First-principles data

crystal & symmetry & theory & remark & magnetic moment [μB/atom] \\
\hline
CaLaMgTaO$_6$ & Pc & HSE06 & - & 0.0 \\
Zn$_5$SeS$_4$ & I$\bar{4}$ & r2SCAN & - & 0.0 \\
ScGaN$_2$ & Pmc2$_1$ & HSE06 & - & 0.0 \\
Mo$_3$Zn$_3$N & Fd$\bar{3}$m & HSE06 & - & 0.0 \\
Ba$_4$Ga$_2$O$_7$ & P2$_1$/c & HSE06 & - & 0.0 \\
Mg3Pd4Bi & Im-3m & r2SCAN & - & 0.0 \\
K$_4$BeAs$_2$ & R$\bar{3}$m & r2SCAN+rVV10 & - & 0.0 \\
MnCo & Pm-3m & r2SCAN & - & 2.0 \\
GaSbSe$_3$ & Pnma & HSE06+D3 & - & 0.0 \\
Zn3Al2Se6 & R3 & HSE06 & - & 0.0 \\
LiScO2 & R-3m & r2SCAN & - & 0.0 \\
HfNbSn & I4/mmm & r2SCAN & - & 0.0 \\
Cd$_2$SnGeP$_4$ & I$\bar{4}$ & r2SCAN+rVV10 & - & 0.0 \\
PbSc$_2$Te$_4$ & I4$_1$/amd & r2SCAN+rVV10 & - & 0.0 \\
Hf$_2$NbC$_3$ & P$\bar{3}$m1 & r2SCAN & - & 0.0 \\
cadmium hypophosphite & C2/c & r2SCAN+D4 & - & 0.0 \\
Gd$_2$Ti$_2$O$_5$Te$_2$ & I4/mmm & HSE06 & - & 0.0 \\
Mn$_3$Al$_2$Ge$_3$O$_{12}$ & Ia$\bar{3}$d & r2SCAN+U & the magnetic order is undecided & 0.0 \\
Y$_3$ThAs$_4$ & Cmmm & r2SCAN & - & 0.0 \\
CuGaSnS4 & I-4 & r2SCAN+rVV10 & - & 0.0 \\
Na2(C3H6O4SCl)2·H2O & C2/c & r2SCAN+rVV10 & - & 0.0 \\
spinel zinc manganite & - & r2SCAN & - & 0.0 \\
Sr$_2$Ga$_3$Sn & P3m1 & r2SCAN & - & 0.0 \\
Sc$_4$NiPt$_2$ & I4/mmm & PBEsol & the magnetic order is undecided & 0.2 \\